Ta3Mo4 (I4/mmm), (101) surface, 9.5 Å film / optB88-vdW / density of states within about 0.2 eV of the Fermi level: 1.089 states/eV per atom
LaZrTe3 (#12), (1 1 0) surface, slab thickness = 7.8 Å / r²SCAN+SOC (remark: doubtful: it includes the strain energy of another functional's geometry) / surface energy: 0.49 J/m²
InSbSSe2, neutral Se-on-In antisite in a sheet, 35-atom cell, from the pure elements / r2SCAN / formation energy: 2.53 eV
Sr2AgSn5 (I4mm) / HSE03 / density of states within about 0.4 eV of the Fermi level: 0.369 states/eV per atom
scheelite hafnium germanate, (1 0 1) surface, slab thickness = 8.8 Å / r2SCAN / surface energy: 1.80 J/m²
AgCuF6 (#148), (10-10) surface, slab thickness = 6.1 Å / HISS / theoretical band gap: 2.17 eV
Cs2Lu2Bi2S (#139), neutral S vacancy (V_S), 35-site supercell / HSE06 / density of states within about 0.4 eV of the Fermi level: 0.234 states/eV per atom
Mg3Cd3S2Se4 (#156), substitutional Al impurity at the Cd site (Al_Cd) (next to 3 S and 1 Se), 1 in every 12 substituted / r2SCAN (remark: doubtful: the moment doesn't fit the electron count, so bands are partly filled on this k-mesh) / net spin moment of the cell: 0.778 μB / largest spin moment on one atom: 0.045 μB
Cd5SSeTe3 (Cm), (010) surface, 6.7 Å film / HSE06 / surface energy: 0.28 J/m²
AuAg5In2 (#55), substitutional Cu impurity at the Ag site (Cu_Ag) (site 3 of 3), 1 in every 20 substituted / r2SCAN / density of states within about 0.4 eV of the Fermi level: 0.276 states/eV per atom
MgY2Sc (#123), (1 1 0) surface, slab thickness = 7.4 Å / r2SCAN / density of states within about 0.2 eV of the Fermi level: 1.850 states/eV per atom
AsS2 (C2), sheet, 2 layers / r²SCAN+D3(BJ) (remark: doubtful: the cells may differ in a second way, such as a distortion that only some of them made, so their differences needn't come from the stated change) / ionization energy: 5.74 eV